DFT results

Task: estimate the GGA-PBEsol result for intermetallic InAu3 [Fm-3m, #225].
Answer: density of states within about 0.2 eV of the Fermi level 0.282 states/eV per atom, elastic constant C11 130.9 GPa, elastic constant C12 143.8 GPa and elastic constant C44 40.70 GPa

Task: estimate the GGA-PBE result for CuTaO3 [Cmcm].
Answer: shear modulus (Hill average) 14.68 GPa, Young's modulus (Hill average) 40.11 GPa and Poisson's ratio (Hill average) 0.366

Q: What does PET-MAD-S 1.6+D3(BJ) (machine-learned potential) give for ordered AgIn0.5Ga0.5Te2 [I-4, #82]?
A: The shear modulus (Hill average) is 13.39 GPa, the Young's modulus (Hill average) is 36.56 GPa, the elastic constant C11 is 56.04 GPa, the elastic constant C12 is 41.02 GPa, the elastic constant C13 is 39.56 GPa and the elastic constant C33 is 53.26 GPa.

Q: What does GGA-PBEsol give for a two-dimensional (2D) nanosheet of calcium chloride (uniaxial strain ε_yy = -3%, y in-plane and ⊥ shortest lattice vector)?
A: The energy relative to the unstrained cell is 3.293 meV/atom and the uniaxial stress, positive in tension is -0.736 N/m.